Simulation summary

crystal & system & functional & remark & reaction energy of the ligand's uptake [eV] \\
\hline
α-AlF3(01-12) at its fivefold site & reaction Al(HCOO)2* + F* + HCOOH(g) → Al(HCOO)3* + HF(g) at a top Al atom (originally bonded to 5 F), 1.92 nm² cell & RPBE//r2SCAN+rVV10 & not checked against measurements; a state may be metastable & 0.94 \\
α-Al$_2$O$_3$(0001) slab with a fluorinated surface holding 15.3 F per nm² & reaction Al(hfac)2* + F* + Hhfac(g) → Al(hfac)3* + HF(g) at a top Al atom (originally bonded to 3 O and 3 F), surface area of 1.37 nm² per cell & HSE06-D3(BJ)//r2SCAN+rVV10 & not checked against measurements & 0.32 \\
chlorinated m-HfO$_2$($\bar{1}$11) with 9.2 Cl/nm² & reaction HfBr2* + Cl* + HBr(g) → HfBr3* + HCl(g) at a top Hf atom (originally bonded to 4 O and 3 Cl), surface area of 1.31 nm² per cell & ωB97M-V//r2SCAN+rVV10 & not checked against measurements; includes the strain of a crowded layer; may include a rearrangement of the surface & 0.02 \\